First-principles data

PW91 gives a neutral As-on-In antisite in InAlPAs [Pmm2] (32-atom cell, from the pure elements) (remark: doubtful: it includes the strain energy of another functional's geometry) an energy of formation of 1.65 eV.

AM05 predicts that a (110)-oriented surface of rock-salt sodium bromide (film 4.2 angstroms in thickness) has a computed direct gap Eg,dir of 4.386 eV. When bulk NaBr (NaCl structure, Fm-3m) is measured, the band gap is 7.5 eV (approximate value).

r2SCAN meta-GGA predicts that CHfNNb [R3m, #160] has a density of states N(E) averaged over approximately EF ± 0.4 eV of 0.321 states/eV per atom.

r2SCAN meta-GGA predicts that a (11-20)-oriented surface of BaBrPYb [R3m, #160] (film 8.9 angstroms in thickness) (remark: doubtful: it includes the strain energy of another functional's geometry) has a surface formation energy of 0.66 J/m².

GGA-PBE predicts that the (110) surface of BaSi2 [I41/amd] (6.6 Å film) has a computed bandgap of 0.00 eV. Measurements on bulk BaSi2 (orthorhombic, BaSi2 type, Pnma) find a band gap of 1.3 eV (300 K, indirect; one of two listed values).

GGA-PBEsol predicts that a (110)-oriented surface of tetragonal tungsten disilicide (film 6.9 angstroms in thickness) has a workfunction of 4.42 eV. When WSi2 (I4/mmm) is measured, the work function is 4.62 eV.

GGA-PBEsol predicts that the (10-10) surface of wurtzite AlN [P63mc] (8.1 Å film) has an average nearest-neighbor distance of 1.823 Å, a vertical distance between the film's topmost and bottommost nuclei of 6.205 Å and a smallest interatomic separation of 1.770 Å.

PET-OMat-S (machine-learned potential) predicts that Al_Mg (next to 1 S and 3 Se) in Mg3SSe2 [Imm2, #44] (1 out of 15) has a substitutional energy of 1.58 eV.